Simulation summary

Q: What does HSE06 give for interstitial B in diamond cubic Si in Fd-3m (charge 0, spin 1/2, about Cs symmetry, nucleus: Si with 4 Si at 2.32 to 2.38 Å, 4.58 Å from the atom with the most spin) (remark: this charge is never the stable one; rough, as it's sensitive to the k-mesh; the isotropic part lacks core polarization)?
A: The smallest-magnitude principal value of the ²⁹Si hyperfine tensor is -0.12 MHz, the ²⁹Si A-tensor principal component of second-largest magnitude is -1.09 MHz and the ²⁹Si principal hyperfine coupling constant of largest magnitude is -9.09 MHz.